First-principles data

RPBE ΔSCF on r2SCAN+rVV10 geometries gives a surface W atom (bonded to 10 W, and to Hf of the adsorbate; 0.1 Å below the adsorbate-free surface's top heavy atom) beside intact adsorbed HfF4 on adsorbate-free W (110) facet (coverage 0.88 per nm²) (remark: its lab check passed, but had no case like this) a W 4f7/2 core-electron binding energy (CEBE) from EF on a scale anchored to one measured line of 30.78 eV and an EB(W 4f7/2) − EB(substrate W 4f7/2) of -0.61 eV.